crystal & symmetry & case & theory & remark & result \\
\hline
4H-carborundum & - & Mg_Si-C_Si, global-minimum configuration found for each charge state & HSE & the spin is unsure; not checked against measurements & ΔE^f (q = 0, hydrostatic, ΔV/V0 = -1.5%) 56 meV; ΔE^f (q = 0, hydrostatic, ΔV/V0 = +1.5%) -63 meV; change in defect formation energy at -2% biaxial strain in the (001) plane for charge state 0 139 meV; change in defect formation energy at +2% biaxial strain in the (001) plane for charge state 0 -311 meV; strain-induced shift in formation energy for the lowest-energy defect orientation, uniaxial stress along [100], -1% strain, q = 0 -77 meV; strain-induced shift in formation energy for the lowest-energy defect orientation, uniaxial stress along [100], +1% strain, q = 0 -119 meV \\
wurtzite AlN & P63mc & Ti on Al's site next to Y on Al's site, in its lowest form at each charge & HSE & not checked against measurements & change in charged-state formation energy at EF = VBM, q = -1, hydrostatic ΔV/V = -1.5% 371 meV; change in charged-state formation energy at EF = VBM, q = -1, hydrostatic ΔV/V = +1.5% -366 meV; E_form(ε_biax = -2%) − E_form(ε_biax = 0), (001) plane, q = -1, EF = EV 1275 meV; E_form(ε_biax = +2%) − E_form(ε_biax = 0), (001) plane, q = -1, EF = EV -1281 meV; E_form(ε = -1%) − E_form(ε = 0), uniaxial σ ∥ [100], q = -1, EF = EV, lowest-energy orientation 226 meV; E_form(ε = +1%) − E_form(ε = 0), uniaxial σ ∥ [100], q = -1, EF = EV, lowest-energy orientation -240 meV \\
wurtzite zinc monoxide & - & Va_O-Sn_Zn, global-minimum configuration found for each charge state & HSE & not checked against measurements & change in charged-state formation energy at EF = VBM, q = +2, hydrostatic ΔV/V = -1.5% 136 meV; change in charged-state formation energy at EF = VBM, q = +2, hydrostatic ΔV/V = +1.5% -146 meV; E_form(ε_biax = -2%) − E_form(ε_biax = 0), (001) plane, q = +2, EF = EV 231 meV; E_form(ε_biax = +2%) − E_form(ε_biax = 0), (001) plane, q = +2, EF = EV -299 meV; E_form(ε = -1%) − E_form(ε = 0), uniaxial σ ∥ [100], q = +2, EF = EV, lowest-energy orientation 68 meV; E_form(ε = +1%) − E_form(ε = 0), uniaxial σ ∥ [100], q = +2, EF = EV, lowest-energy orientation -10 meV \\
monoclinic zirconium(IV) oxide & #14 & Ta_Zr-Cl_O, global-minimum configuration found for each charge state & HSE & the supercell may bias an open shell's anisotropy; not checked against measurements & ΔE^f (q = 0, hydrostatic, ΔV/V0 = -1.5%) 54 meV; ΔE^f (q = 0, hydrostatic, ΔV/V0 = +1.5%) -82 meV; change in defect formation energy at -2% biaxial strain in the (001) plane for charge state 0 438 meV; change in defect formation energy at +2% biaxial strain in the (001) plane for charge state 0 -401 meV; change in defect formation energy at -1% strain under uniaxial stress along [100], charge state 0 19 meV; change in defect formation energy at +1% strain under uniaxial stress along [100], charge state 0 -26 meV \\
alpha-Al2O3 & R-3c & interstitial Rh, in its lowest form at each charge & HSE & not checked against measurements & change in charged-state formation energy at EF = VBM, q = +3, hydrostatic ΔV/V = -1.5% 446 meV; change in charged-state formation energy at EF = VBM, q = +3, hydrostatic ΔV/V = +1.5% -430 meV; E_form(ε_biax = -2%) − E_form(ε_biax = 0), (001) plane, q = +3, EF = EV 640 meV; E_form(ε_biax = +2%) − E_form(ε_biax = 0), (001) plane, q = +3, EF = EV 23 meV; E_form(ε = -1%) − E_form(ε = 0), uniaxial σ ∥ [100], q = +3, EF = EV, lowest-energy orientation 114 meV; E_form(ε = +1%) − E_form(ε = 0), uniaxial σ ∥ [100], q = +3, EF = EV, lowest-energy orientation 5 meV \\
wurtzite gallium mononitride & - & Cd_Ga-Ca_Ga, global-minimum configuration found for each charge state & HSE & the spin is unsure; not checked against measurements & change in charged-state formation energy at EF = VBM, q = +1, hydrostatic ΔV/V = -1.5% 378 meV; change in charged-state formation energy at EF = VBM, q = +1, hydrostatic ΔV/V = +1.5% -371 meV; E_form(ε_biax = -2%) − E_form(ε_biax = 0), (001) plane, q = +1, EF = EV 848 meV; E_form(ε = -1%) − E_form(ε = 0), uniaxial σ ∥ [100], q = +1, EF = EV, lowest-energy orientation 141 meV; E_form(ε = +1%) − E_form(ε = 0), uniaxial σ ∥ [100], q = +1, EF = EV, lowest-energy orientation -149 meV \\
cubic gallium monoarsenide & - & C_As-As_Ga, global-minimum configuration found for each charge state & HSE & - & change in charged-state formation energy at EF = VBM, q = -1, hydrostatic ΔV/V = -1.5% -119 meV; change in charged-state formation energy at EF = VBM, q = -1, hydrostatic ΔV/V = +1.5% 112 meV; change in defect formation energy at -2% biaxial strain in the (001) plane, most favorable orientation, charge state -1, Fermi level at the VBM -304 meV; change in defect formation energy at +2% biaxial strain in the (001) plane, most favorable orientation, charge state -1, Fermi level at the VBM -12 meV; E_form(ε = -1%) − E_form(ε = 0), uniaxial σ ∥ [110], q = -1, EF = EV, lowest-energy orientation -119 meV; E_form(ε = +1%) − E_form(ε = 0), uniaxial σ ∥ [110], q = -1, EF = EV, lowest-energy orientation -26 meV \\
rhombohedral lanthanum aluminium oxide & - & Mg_Al-F_O, global-minimum configuration found for each charge state & HSE & rough, as the host's stress is far from linear; the supercell may bias an open shell's anisotropy; not checked against measurements & change in charged-state formation energy at EF = VBM, q = +1, hydrostatic ΔV/V = -1.5% 146 meV; change in charged-state formation energy at EF = VBM, q = +1, hydrostatic ΔV/V = +1.5% -149 meV; E_form(ε_biax = +2%) − E_form(ε_biax = 0), (001) plane, q = +1, EF = EV -336 meV; E_form(ε = -1%) − E_form(ε = 0), uniaxial σ ∥ [100], q = +1, EF = EV, lowest-energy orientation 126 meV; E_form(ε = +1%) − E_form(ε = 0), uniaxial σ ∥ [100], q = +1, EF = EV, lowest-energy orientation -3 meV \\
monoclinic hafnium(IV) oxide & - & Li_i-Ti_Hf, global-minimum configuration found for each charge state & HSE & not checked against measurements & change in charged-state formation energy at EF = VBM, q = +1, hydrostatic ΔV/V = -1.5% -45 meV; change in charged-state formation energy at EF = VBM, q = +1, hydrostatic ΔV/V = +1.5% 16 meV; E_form(ε_biax = -2%) − E_form(ε_biax = 0), (001) plane, q = +1, EF = EV -265 meV; E_form(ε_biax = +2%) − E_form(ε_biax = 0), (001) plane, q = +1, EF = EV 146 meV; change in defect formation energy at -1% strain under uniaxial stress along [100], charge state +1, Fermi level at the VBM -35 meV; change in defect formation energy at +1% strain under uniaxial stress along [100], charge state +1, Fermi level at the VBM 37 meV \\
cubic diamond (carbon) & - & H_i-S_C, global-minimum configuration found for each charge state & HSE & - & ΔE^f (q = 0, hydrostatic, ΔV/V0 = -1.5%) 459 meV; ΔE^f (q = 0, hydrostatic, ΔV/V0 = +1.5%) -449 meV; formation energy relative to the unstrained crystal at -2% biaxial strain in the (001) plane, most stable orientation, defect charge 0 966 meV; formation energy relative to the unstrained crystal at +2% biaxial strain in the (001) plane, most stable orientation, defect charge 0 -1227 meV; strain-induced shift in formation energy for the lowest-energy defect orientation, uniaxial stress along [110], -1% strain, q = 0 148 meV; strain-induced shift in formation energy for the lowest-energy defect orientation, uniaxial stress along [110], +1% strain, q = 0 -469 meV \\
ordered Hf0.5Zr0.5O2 & #7 & Ta_Hf-Ga_Hf, chemically ordered alloy, most stable configuration at every charge state & HSE & not checked against measurements & change in charged-state formation energy at EF = VBM, q = -2, hydrostatic ΔV/V = -1.5% 87 meV; change in charged-state formation energy at EF = VBM, q = -2, hydrostatic ΔV/V = +1.5% -100 meV; E_form(ε_biax = -2%) − E_form(ε_biax = 0), (001) plane, q = -2, EF = EV 303 meV; E_form(ε_biax = +2%) − E_form(ε_biax = 0), (001) plane, q = -2, EF = EV -428 meV; change in defect formation energy at -1% strain under uniaxial stress along [100], charge state -2, Fermi level at the VBM 85 meV; change in defect formation energy at +1% strain under uniaxial stress along [100], charge state -2, Fermi level at the VBM -99 meV \\
monoclinic gallium sesquioxide & - & Zn_Ga-C_O, global-minimum configuration found for each charge state & HSE & the supercell may bias an open shell's anisotropy; not checked against measurements & ΔE^f (q = 0, hydrostatic, ΔV/V0 = -1.5%) 135 meV; ΔE^f (q = 0, hydrostatic, ΔV/V0 = +1.5%) -138 meV; change in defect formation energy at -2% biaxial strain in the (001) plane for charge state 0 414 meV; change in defect formation energy at +2% biaxial strain in the (001) plane for charge state 0 -465 meV; change in defect formation energy at -1% strain under uniaxial stress along [100], charge state 0 115 meV; change in defect formation energy at +1% strain under uniaxial stress along [100], charge state 0 -114 meV \\
diamond cubic elemental silicon & #227 & Zn_Si-Zn_Si, global-minimum configuration found for each charge state & HSE & the spin is unsure & ΔE^f (q = 0, hydrostatic, ΔV/V0 = -1.5%) 60 meV; ΔE^f (q = 0, hydrostatic, ΔV/V0 = +1.5%) -66 meV; formation energy relative to the unstrained crystal at -2% biaxial strain in the (001) plane, most stable orientation, defect charge 0 41 meV; formation energy relative to the unstrained crystal at +2% biaxial strain in the (001) plane, most stable orientation, defect charge 0 -161 meV; strain-induced shift in formation energy for the lowest-energy defect orientation, uniaxial stress along [110], -1% strain, q = 0 -20 meV; strain-induced shift in formation energy for the lowest-energy defect orientation, uniaxial stress along [110], +1% strain, q = 0 -63 meV \\
BN & F-43m & C on B's site next to S on N's site, in its lowest form at each charge & HSE & not checked against measurements & change in charged-state formation energy at EF = VBM, q = +1, hydrostatic ΔV/V = -1.5% 355 meV; change in charged-state formation energy at EF = VBM, q = +1, hydrostatic ΔV/V = +1.5% -347 meV; change in defect formation energy at -2% biaxial strain in the (001) plane, most favorable orientation, charge state +1, Fermi level at the VBM 837 meV; change in defect formation energy at +2% biaxial strain in the (001) plane, most favorable orientation, charge state +1, Fermi level at the VBM -547 meV; E_form(ε = -1%) − E_form(ε = 0), uniaxial σ ∥ [110], q = +1, EF = EV, lowest-energy orientation 198 meV; E_form(ε = +1%) − E_form(ε = 0), uniaxial σ ∥ [110], q = +1, EF = EV, lowest-energy orientation -182 meV \\
alpha-quartz germanium(IV) oxide & - & Y_Ge-N_O, global-minimum configuration found for each charge state & HSE & the pair may not be bound; the supercell may bias an open shell's anisotropy; not checked against measurements & change in charged-state formation energy at EF = VBM, q = -1, hydrostatic ΔV/V = -1.5% 96 meV; change in charged-state formation energy at EF = VBM, q = -1, hydrostatic ΔV/V = +1.5% -102 meV; E_form(ε_biax = +2%) − E_form(ε_biax = 0), (001) plane, q = -1, EF = EV -233 meV; E_form(ε = -1%) − E_form(ε = 0), uniaxial σ ∥ [100], q = -1, EF = EV, lowest-energy orientation -13 meV; E_form(ε = +1%) − E_form(ε = 0), uniaxial σ ∥ [100], q = -1, EF = EV, lowest-energy orientation -75 meV \\